DFT results

the aqueous cleavage of the Si-Si bond of SiH3-SiH3 (a cluster model of silicon) by NH2O⁻, 3 further explicit waters, etchant at 1 mol/L, associative path by PBE0-D3(BJ)/SMD//B3LYP-D4 (remark: this method missed its lab check; no saddle was found, so a constrained structure stands in for it) => ΔG_TS1 relative to the sum of the isolated reactants (Si–O bond making, T = 25 °C) 26.1 kJ mol⁻¹
Ge–O bond cleavage by H₃PO₄ in the germanium silicate cluster model GeF₃-OSi(OH)₃ in aqueous solution, with 3 extra explicit water molecules and 1 M etchant, via an associative route by ωB97M-V/C-PCM//B3LYP-D4 (remark: this method missed its lab check; no saddle was found, so a constrained structure stands in for it) => ΔG_TS1 relative to the sum of the isolated reactants (Ge–O bond making, T = 25 °C) 14.3 kJ mol⁻¹
cleavage of the Ga–N bond by aqueous F⁻ in the Ga(OH)₂(H₂O)-NHGa(OH)₂(H₂O) cluster model of GaN, 3 extra explicit H2O, [etchant] = 1 M, incoming ligand coordinates to the metal first by PBE0-D3(BJ)/SMD//B3LYP-D4 (remark: this method missed its lab check; includes the metal's uptake of water; the metal may hold too few waters; forms with a further bridge, which can be much lower, were left out) => ΔG_TS1 relative to the sum of the isolated reactants (Ga–F bond making, T = 25 °C) 16.1 kJ mol⁻¹
the aqueous cleavage of the Si-C bond of SiF3-CH2NH2 (a cluster model of a low-k film, as made or after a plasma) by F⁻, 3 further explicit waters, etchant at 1 mol/L, associative path by LC-ωPBE-D3(BJ)/SMD//B3LYP-D4 (remark: this method missed its lab check; no saddle was found, so a constrained structure stands in for it) => G(TS1) − G(separated reactants) for Si–O bond formation with H transfer at 25 °C 47.8 kJ mol⁻¹
H₃PO₄-mediated Si–N bond cleavage in the Si(NHSiH₃)₂(NH₂)-NH₂ cluster model of SiN_x in water, with 3 extra explicit water molecules and 1 M etchant, via an associative route by r²SCAN-D4/SMD//B3LYP-D4 (remark: this method missed its lab check; no saddle was found, so a constrained structure stands in for it) => ΔG_TS1 relative to the sum of the isolated reactants (Si–O bond making, T = 25 °C) 9.1 kJ mol⁻¹
aqueous Zr(OH)₃-OZr(OH)₃ + H₃PO₄ reaction (Zr–O cleavage, ZrO₂ cluster model), no extra explicit H2O, [etchant] = 1 M, pathway where the new group coordinates to the metal first by LC-ωPBE-D3(BJ)/SMD//B3LYP-D4 (remark: this method missed its lab check; in ωB97M-V/SMD it lies below a neighboring minimum, so is no barrier from that side; includes the metal's uptake of water; the metal may hold too few waters; forms with a further bridge, which can be much lower, were left out) => ΔG_TS1 relative to the sum of the isolated reactants (Zr–O bond making, T = 25 °C) -29.2 kJ mol⁻¹, TS2 free energy referenced to the free reactants (H-transfer step, T = 25 °C) -35.9 kJ mol⁻¹
aqueous cleavage of the Ga-O bond of [Ga(OH)3-OSi(OH)3]⁻ (a cluster model of a silicate of Ga) by HF with H3O⁺, reactants plus 3 explicit H2O, preformed etchant complex conc. 1 M, incoming group attaches to the metal first by ωB97M-V/SMD//B3LYP-D4 (remark: this method missed its lab check; includes the metal's uptake of water; the metal may hold too few waters; forms with a further bridge, which can be much lower, were left out) => ΔG_TS1 relative to the sum of the isolated reactants (Ga–F bond making, T = 25 °C) -26.8 kJ mol⁻¹
H2C2O4-mediated scission of the Zr–O bond of the ZrO₂ cluster model Zr(OH)₃-OZr(OH)₃ in water, 3 extra explicit H2O, [etchant] = 1 M, incoming ligand coordinates to the metal first by PBE0-D3(BJ)/SMD//B3LYP-D4 (remark: this method missed its lab check; in ωB97M-V/SMD it lies below a neighboring minimum, so is no barrier from that side; includes the metal's uptake of water; the metal may hold too few waters; forms with a further bridge, which can be much lower, were left out) => ΔG_TS1 relative to the sum of the isolated reactants (Zr–O bond making, T = 25 °C) -75.7 kJ mol⁻¹
SiH(OH)₂-SiH₃ + CH3CO3H + HF in water, oxidation at the Si-Si bond (cluster model of silicon), stepwise oxidation by 1 molar preassociated etchant with 3 added explicit waters by LC-ωPBE-D3(BJ)/SMD//B3LYP-D4 (remark: this method missed its lab check; in ωB97M-V/SMD it lies below a neighboring minimum, so is no barrier from that side) => G(TS1) − G(separated reactants) for Si–O bond formation with H transfer at 25 °C 62.8 kJ mol⁻¹, TS2 free energy referenced to the free reactants (H-transfer step, T = 25 °C) 59.0 kJ mol⁻¹
the aqueous cleavage of the Si-N bond of SiF3-NHSiH3 (a cluster model of silicon nitride) by H3PO4 with H3O⁺, 3 further explicit waters, etchant at 1 mol/L, its parts already together, associative path by ωB97M-V/C-PCM//B3LYP-D4 (remark: this method missed its lab check; in ωB97M-V/SMD it lies below a neighboring minimum, so is no barrier from that side) => ΔG_TS1 relative to the sum of the isolated reactants (Si–O bond making, T = 25 °C) 47.0 kJ mol⁻¹
the aqueous cleavage of the In-As bond of In(OH)2(H2O)-AsH2 (a cluster model of InAs) by HCl, 3 further explicit waters, etchant at 1 mol/L, its parts already together, a path on which the metal first binds the new group by r²SCAN-D4/SMD//B3LYP-D4 (remark: this method missed its lab check; includes the metal's uptake of water; the metal may hold too few waters) => Gibbs free energy change from the isolated reactants to the first transition state, where the indium–chlorine bond forms and the indium–oxygen bond breaks, at 25 °C -38.6 kJ mol⁻¹, Gibbs free energy of the product complex relative to the separated reactants at 25 °C -22.7 kJ mol⁻¹
the aqueous cleavage of the Zr-O bond of Zr(OH)3-OSi(OH)3 (a cluster model of a silicate of Zr) by F⁻, 3 further explicit waters, etchant at 1 mol/L, a path on which the metal first binds the new group by ωB97M-V/C-PCM//B3LYP-D4 (remark: this method missed its lab check; includes the metal's uptake of water; the metal may hold too few waters; forms with a further bridge, which can be much lower, were left out) => Gibbs free energy change from the isolated reactants to the first transition state, where the zirconium–fluorine bond forms and the zirconium–oxygen bond breaks, at 25 °C -40.3 kJ mol⁻¹
hydrolytic Si–H bond scission in Si(SiH₃)F₂–H promoted by the acid H₃O⁺ in aqueous solution (silicon cluster model), with 3 extra explicit water molecules and 1 M etchant, via an associative route by LC-ωPBE-D3(BJ)/SMD//B3LYP-D4 (remark: this method missed its lab check; no saddle was found, so a constrained structure stands in for it; probably too high, as the hydronium must stay beside the bond) => ΔG_TS1 relative to the sum of the isolated reactants (Si–O bond making, T = 25 °C) 54.7 kJ mol⁻¹
HF-mediated In–O bond scission in [In(OH)₃–OSi(OH)₃]⁻ (In silicate cluster model) in water, 3 extra explicit H2O, [etchant] = 1 M, incoming ligand coordinates to the metal first by ωB97M-V/C-PCM//B3LYP-D4 (remark: this method missed its lab check; includes the metal's uptake of water; the metal may hold too few waters; forms with a further bridge, which can be much lower, were left out) => ΔG_TS1 relative to the sum of the isolated reactants (In–F bond making, T = 25 °C) -19.1 kJ mol⁻¹, free energy at 25 °C of the second activated complex (2 hydrogen transfers) relative to the sum of the individual reactant free energies -25.0 kJ mol⁻¹, Gibbs energy ΔG of the In–O bond-breaking transition state TS3 at 25 °C referenced to infinitely separated reactants -26.6 kJ mol⁻¹
Hf–O bond cleavage by HF in the hafnium silicate cluster model Hf(OH)₃-OSi(OH)₃ in aqueous solution, 3 extra explicit H2O, [etchant] = 1 M, incoming ligand coordinates to the metal first by ωB97M-V/C-PCM//B3LYP-D4 (remark: this method missed its lab check; includes the metal's uptake of water; the metal may hold too few waters; forms with a further bridge, which can be much lower, were left out) => ΔG_TS1 relative to the sum of the isolated reactants (Hf–F bond making, T = 25 °C) -43.3 kJ mol⁻¹, Gibbs energy ΔG of the Hf–O bond-breaking transition state TS3 at 25 °C referenced to infinitely separated reactants -59.4 kJ mol⁻¹
oxidation of the Si-Si bond of Si(SiH₃)₃-SiH₃ (Si cluster model) by H₂O₂(aq) with F⁻(aq), stepwise oxidation by 1 molar preassociated etchant with 3 added explicit waters by r²SCAN-D4/SMD//B3LYP-D4 (remark: this method missed its lab check; no saddle was found, so a constrained structure stands in for it) => Gibbs energy at 25 °C of transition state 1 (Si–F formation with Si–Si scission) with respect to the infinitely separated reactants 69.4 kJ mol⁻¹